When F impurity at the (10-11) symmetric tilt boundary with [1-210] tilt axis in hexagonal close-packed Ru (one solute atom per 0.66 nm²) is calculated with DFT (r2SCAN) (remark: this method missed its lab check), the segregation energy at the preferred site with respect to the substitutional position in bulk Ru (negative = exothermic) is -0.73 eV.